First-principles data

cubic Laves phase NbCo2, vanadium substitutional on Co, 1 of 16 replaced by PBEsol => substitution energy -0.29 eV
TiNi4Al5 in P4/mmm, Zn substitutional on Ni (Zn(Ni)) (site 2 of 2), 1 of 16 replaced by r2SCAN+rVV10 => substitution energy 1.42 eV
stibioclaudetite (SbAsO3), Si substitutional on Sb (Si(Sb)), 1 of 8 replaced by r2SCAN+rVV10 (remark: doubtful: it includes the strain energy of another functional's geometry) => substitution energy -0.93 eV
Cu2CdSnTe4 in I-42m, Se substituting for Te, 1 in 16 by PET-OMat-S+D3(BJ) (machine-learned potential) => substitution energy -0.29 eV
alpha-SnO in P4/nmm, Y substituting for Sn, 1 in 16 by r2SCAN+D3(BJ) => substitution energy -3.47 eV
Zn2Mo3O8 in P63mc, Pb substitutional on Mo (Pb(Mo)), 1 of 6 replaced by PBEsol (remark: doubtful: the cells may differ in a second way, such as a distortion that only some of them made, so their differences needn't come from the stated change) => substitution energy 5.05 eV
Sc4Rh7Ge6 in Im-3m, Nb substitutional on Sc (Nb(Sc)), 1 of 8 replaced by HSE06 => substitution energy 1.94 eV
Pt3Ni4Ge4 in P3m1, Pd substitutional on Pt (Pd(Pt)) (14-fold site), 1 of 9 replaced by PET-OMat-S (machine-learned potential) => substitution energy -0.10 eV
YRhPtSi2 in Cmme, Zr substitutional on Y (Zr(Y)), 1 of 6 replaced by r²SCAN => substitution energy 1.12 eV
Au5Sn in R32, Y substitutional on Sn (Y(Sn)), 1 of 4 replaced by r²SCAN (remark: doubtful) => substitution energy -2.60 eV
Cs3CdBr5 in I4/mcm, Zn substituting for Cd, 1 in 4 by MACE-MPA-0 (machine-learned potential) => substitution energy -0.24 eV
Ba2Au2SnAs in P-6m2, Zn substituting for As, 1 in 4 by HSE06 (remark: doubtful) => substitution energy 1.40 eV
SrAuCuSi2 in I-4m2, Ni substitutional on Cu (Ni(Cu)), 1 of 5 replaced by HSE06 (remark: doubtful: it includes the strain energy of another functional's geometry) => substitution energy -0.21 eV
IrCuAl2 in Cmme, Pb substitutional on Ir (Pb(Ir)), 1 of 8 replaced by r²SCAN (remark: doubtful: two programs disagree under PBEsol) => substitution energy 7.05 eV
Hf2Ni12Si7 in P-3, Ge substitutional on Si (Ge(Si)) (6-fold site), 1 of 14 replaced by PET-MAD-S 1.6 (machine-learned potential) => substitution energy 0.44 eV
pyrite-type plumbic oxide in Pa-3, Rh substitutional on Pb (Rh(Pb)), 1 of 8 replaced by PBEsol => substitution energy 0.77 eV